1. perovskite GdScO3(100) covered by fcc Cu(110): r²SCAN+rVV10 (remark: this method failed a lab check: work of separation) work of separation 1.41 J/m²
2. cubic BeS(110) covered by hexagonal BaAg5(11-21): r²SCAN+rVV10 (remark: this method failed a lab check: work of separation) work of separation 0.565 J/m²
3. hexagonal Cr2AlC(0001) covered by tetragonal TiAl3(112): r²SCAN+rVV10 work of separation 5.10 J/m², shortest distance across 2.58 Å, contact potential -0.493 eV
4. tetragonal HgCdTe2(001) [zincblende (100)] covered by fcc Cu(100): r²SCAN+rVV10 (remark: this method failed a lab check: work of separation) work of separation 1.14 J/m²
5. cubic Y2O3(110) covered by cubic Si(110): r²SCAN+rVV10 work of separation 1.99 J/m², shortest distance across 1.68 Å, interface dipole 2.87 eV
6. I4/m Ba2CaWO6(101) on Fm-3m HfO2(111): r²SCAN+rVV10 work of separation 1.14 J/m², shortest distance across 1.92 Å, interface dipole -2.12 eV
7. bcc W(110) covered by orthorhombic Mo2C(111): r²SCAN+rVV10 work of separation 4.99 J/m², shortest distance across 2.22 Å, contact potential -0.859 eV
8. BaO(001) covered by Au(001): r²SCAN+rVV10 (remark: this method failed a lab check: a work of adhesion's change between two substrates) work of separation 0.860 J/m², work of adhesion (at most twice the metal's surface energy) 0.856 J/m², contact angle 113 degrees